Calculated properties

According to HSE06, a C atom (bonded to 1 C at 1.64 Å and 3 Si at 1.90 to 1.94 Å; 1.7 Å from the defect's centre; 1.3 Å into the 4H-SiC from the interface at the Si face (0001) of 4H-SiC) at a regular C-C bond with added F (charge -1; 0.2 Å into the 4H-SiC from the interface at the Si face (0001) of 4H-SiC) in a stack of SiO2/4H-SiC (polar faces, model 4) (remark: one small model of the interface; the passivant doesn't stay bonded at the defect) has a ground-state IAO charge of C of -0.80 e.
According to PBEsol, the Nb monomer at an A step (square microfacet) on Pd(111) (remark: the adatom is metastable, as it's lower once it enters or rearranges the surface) has a dNN(Pd) at the step foot of 2.40 angstrom, a Bader charge at the step's foot of 1.29 e and an absolute Hirshfeld spin moment at the foot of the step of 0.00 μB.
According to r2SCAN ΔSCF on r2SCAN+rVV10 geometries, a C atom (in C7H13N2Zr; bonded to 3 H and N; one of 2 alike) of the adsorbed product of the step O-Zr(C5H5)(NMe2)2* + NH3 → O-Zr(C5H5)(NH2)(NMe2)* + HNMe2 (earlier: ZrCp(NMe2)3 binds at O-H and loses NMe2 as HNMe2) on SiO2(101) (α-cristobalite, single SiOH: 4.9 nm⁻²) (coverage 0.61 × 10¹⁴ cm⁻²) (remark: not checked against measurements; the product may have lower forms) has a C 1s BE shift vs. C bonded to 3 H and N in ZrCp(NMe2)3(g) of 0.47 eV.
At the PBE0-D3(BJ)/SMD//B3LYP-D4 level, the aqueous cleavage of the Ge-O bond of Ge(OH)3-OSiH3 (a cluster model of SiGe's oxide) by OH⁻ (1 further explicit water, etchant at 1 mol/L, associative path) (remark: this method missed its lab check; with so few waters the separated reactants lie too high, so the etchant seems too reactive) shows a relative Gibbs energy of the pre-reactive complex (25 °C, separated reactants as zero) of -30.3 kJ mol⁻¹, a Gibbs activation energy ΔG‡ of TS1 measured from the separate reactants (2 H transfers with formation of the Ge-O bond, 25 °C) of 2.1 kJ mol⁻¹, a free energy of the adduct intermediate relative to the isolated reactants at 25 °C of -46.8 kJ mol⁻¹, a Gibbs energy of the Ge–O cleavage transition state (TS2) at 25 °C measured from the reactants at infinite separation of -21.1 kJ mol⁻¹ and a Gibbs free energy of the product complex relative to the separated reactants at 25 °C of -40.1 kJ mol⁻¹.
According to HSE06, interstitial H near the interfaces of the ZrO2/SiO2/Si(001) structure (interface 3 (2nd SiO2/ZrO2) + 1.0 Å into a-ZrO2, 1 O bonds at charge +1, 2 Zr bonds at charge -1) (remark: one site in one model; the H stays a proton, with its electrons on the stack's own atoms) has a net spin magnetic moment in charge state 0 of 1 μB, a d(H–O), shortest bond of the H atom, q = 0 of 0.980 angstrom, an IAO charge of the H atom, charge state 0 of 0.38 e and a maximum Hirshfeld spin moment on a single atom (Zr), charge state 0 of 0.69 μB.
At the HSE06-D3(BJ)//r2SCAN+rVV10 level, the reaction SbH3(g) → SbH2* + H* (dissociative adsorption) at the two atoms of one dimer (bare As and bare As) on bare c(4×4)β-reconstructed GaAs(001) surface (central dimer of the block, 1.28 nm² surface cell) (remark: r2SCAN+rVV10 missed its lab check on barriers) shows an activation barrier from the adsorbed state of 1.45 eV, a transition state energy with respect to the isolated reactants of 0.92 eV and an overall energy barrier (largest rise from any state to a later one) of 1.45 eV.
According to DD-r2SCAN, the vacancy–Fe complex (V_Ga–Fe_Ga) in gallium nitride GaN (ground-state configuration in each charge state) (remark: the spin is unsure; not checked against measurements) has a lowest diagonal component of the elastic dipole tensor in its principal axes, for charge state +1 and a Fermi level at the valence band edge (positive if it swells the crystal) of 6.9 eV, a second-largest principal value of the elastic dipole tensor Pij at q = +1 with the Fermi level at the valence band edge (positive sign for expansion) of 9.4 eV and a largest principal value of the elastic dipole tensor in charge state +1 with the Fermi level at the VBM (positive for lattice expansion) of 10.4 eV.
At the LAK ΔSCF on r2SCAN geometries level, a Zn atom (neighbours O at 2.03, 2.08, 2.11, 2.12 and 2.14 Å; nearest metal Ga at 2.92 Å) in In-Ga-Zn oxide (amorphous, 2:3:1 metal atomic ratio) (pristine, quenched model 7) (remark: not checked against measurements; a learned potential made the glass) shows a Zn 2p core-level shift (CLS) from the mean Zn binding energy in the pristine film of 0.10 eV.